Computed values

Within DFT (r2SCAN), the (11-2) surface plane of TiTh2O6 [C2/c] is found to have a VBM depth below vacuum of 6.44 eV. The (100) surface plane of Pb2Sr2TeSe3 [I4/mmm] was studied in r2SCAN+rVV10, where its VBM depth below vacuum equals 4.35 eV. Ba3(AsO4)2 [R-3m] was studied in hybrid DFT (HSE06), where its minimum direct CB1–CB2 splitting near the CBM (HSE06, up to 5 eV) equals 0.79 eV. NiWB [Pnma] was studied in DFT (PBEsol), where its E_f equals -0.42 eV/atom. Within DFT (r2SCAN), TaPt5Al [P4/mmm] is found to have a density ρ of 17.74 g/cm3, an energy relative to the most stable decomposition products of 4 meV per atom, a crystal binding energy relative to isolated atoms of 6.53 eV/atom and an electronic DOS g(E_F) of 0.19 per eV per atom. RhLa [P6_3/mmc] was studied in phonons alone in r2SCAN, at 300 K, where its electron MFP at room temperature from r²SCAN equals 13.9 nm. TlLiNaRbF6 [P2_1/c] was studied in DFT (r2SCAN), where its E_f equals -2.62 eV/atom. Within a learned potential, harmonic, on a structure that the potential relaxed and DFT didn't, Ca15ScBO48Se15 [P1] is found to have a lowest Γ-point optical phonon frequency from a machine-learned potential (negative if imaginary) of 65 1/cm, an ω_max(Γ) (MLIP, no LO-TO splitting) of 1326 1/cm, a MLIP-predicted frequency of the softest cell-doubling mode (negative for an unstable mode) of 36 1/cm, an imaginary soft-mode frequency from an ML potential (most negative value, 0 if none) of 0 1/cm, an upper limit of the phonon spectrum predicted by an ML potential of 1338 1/cm and a ⟨ω_ph⟩ (ML potential) of 368 1/cm. Within hybrid DFT (HSE06), Ge12Si12O47Se [P1] is found to have a theoretical band-gap energy (incl. SOC) of 4.36 eV. The (010) surface plane of Re6C2N [Cmcm] was studied in DFT (r2SCAN), where its E_surf equals 3.72 J m⁻². Nb2AlLa2K2O10 [I4/mmm] was studied in DFT (r2SCAN), where its bulk modulus K equals 116 GPa. A neutral missing nitrogen atom in ordered Hf0.5Zr0.5N [P6_3/mmc] (N-rich) was studied in DFT (r2SCAN), where its formation energy E_f equals 3.81 eV. Within hybrid DFT (HSE06), HgMnTeO6 [P-31c] is found to have a theoretical E_gap of 3.08 eV. Zr3Y2CsN6 [P-3m1] was studied in r2SCAN+rVV10, where its relative area of the most exposed facet family in the Wulff construction equals 67 %, its elongation of the Wulff shape equals 1, its equilibrium crystal shape (ECS) sphericity Ψ equals 0.62 and its energy of formation of a 5 nm nanocrystal equals -1.659 eV/atom. SnCo2Sb [P-6m2] was studied in DFT (r2SCAN), where its shear modulus G equals 61 GPa and its Young's modulus E equals 155 GPa. InBiF8 [I4/m] was studied in HSE06+D3, where its atomic volume equals 23.0 Å³ per atom. Sn2CdHgLi4S8 [P1] was studied in r2SCAN+rVV10, where its bulk modulus K equals 40 GPa. RhGa14SiN16 [Cm] was studied in DFT (r2SCAN), where its shear modulus G equals 107 GPa and its Young's modulus E equals 272 GPa. The (101) surface plane of AlB2P3 [Cc] was studied in DFT (r2SCAN), where its E_surf equals 1.21 J m⁻². Within r2SCAN+rVV10, V7Nb5O30 [Pm] is found to have an atomic volume of 12.8 Å³ per atom. trippkeite (copper(II) metaarsenite) was studied in r2SCAN+U+rVV10, Reuss's bound at 300 K, where its B_Reuss at room temperature at the r2SCAN+U level equals 37.9 GPa. Within DFT (r2SCAN), Fe2Ta13 [Pnnm] is found to have an E_f of 0.01 eV/atom. The (10-11) surface plane of Th2CN4 [P-3m1] was studied in DFT (r2SCAN) (remark: on (10−11), C next to Th, H to N and Th), where its r²SCAN barrier height E_b for dissociative chemisorption of gaseous CH4 equals 0.94 eV, its ΔE‡_diss(CH4*, r²SCAN) equals 1.11 eV and its r2SCAN transition-state energy for CH4 dissociation equals 0.94 eV. Within r2SCAN+U, Ni2MoO6 [P42/mnm] is found to have a density ρ of 5.71 g/cm3 and an energy relative to the most stable decomposition products of 134 meV per atom. A neutral missing oxygen atom in Ir8K24O33 [Fmm2] was studied in DFT (r2SCAN), where its change in net spin moment caused by a single vacancy equals 0.00 μ_B. GaPt4Mn3 [I4/mmm] was studied in DFT (r2SCAN), where its atomic volume equals 14.7 Å³ per atom. WGaTe3 [P3] was studied in r2SCAN+D4, where its density ρ equals 7.33 g/cm3 and its energy relative to the most stable decomposition products equals 39 meV per atom. A dilute Sb solute in FeSi [Pm-3m] was studied in DFT (r2SCAN), where its Si-site substitutional solution enthalpy of Sb equals 3.82 eV, its ΔH_sol(Sb on Si site) at saturation equals 3.82 eV and its Sb_Si defect relaxation volume ΔV_rel equals 11.3 Å^3. Experiment gives BeSiN2 (wurtzite, P63mc) a density of 3.24 g/cm³ (X-ray density). Within DFT (r2SCAN), beryllium silicon nitride [Pca2_1] is found to have a density ρ of 3.25 g/cm3, an energy relative to the most stable decomposition products of -142 meV per atom and a crystal binding energy relative to isolated atoms of 5.91 eV/atom. TiPbO4 [C2/c] was studied in r2SCAN+rVV10, where its shear modulus G equals 55 GPa and its Young's modulus E equals 148 GPa. Within DFT (r2SCAN), copper germanium sulfide [Imm2] is found to have a shear modulus G of 36 GPa and a Young's modulus E of 94 GPa. Within DFT (r2SCAN), BeSiB2P4 [I-4] is found to have a bulk modulus K of 131 GPa.